First-principles data

With PBEsol on HSE06 geometries, we obtain for Ca on Ga's site next to In on Ga's site in wurtzite GaN (space group P63mc) (charge +1, spin 1, about Cs symmetry, nucleus: Ga with 4 N at 1.93 to 1.96 Å, 1.96 Å from the atom with the most spin, mean of 2 alike) (remark: the isotropic part lacks core polarization) an isotropic ⁶⁹Ga hyperfine coupling a of -28.3 MHz and an axial ⁶⁹Ga hyperfine coupling b (A∥ = a + 2b) of 1.09 MHz.
Calculations on gallium-site magnesium neighboring gallium-site germanium in beta-Ga$_{2}$O$_{3}$ (charge +1, spin 1/2, on the Ga site with 4 O at a mean 1.84 Å and the Ga site with 6 O at a mean 2.00 Å, about C1 symmetry, nucleus: Ga with 4 O at 1.82 to 1.91 Å, 3.27 Å from the atom with the most spin) with PBEsol on HSE06 geometries (remark: the isotropic part lacks core polarization) yield an isotropic ⁶⁹Ga hyperfine coupling a of -35.6 MHz and an axial ⁶⁹Ga hyperfine coupling b (A∥ = a + 2b) of 1.02 MHz.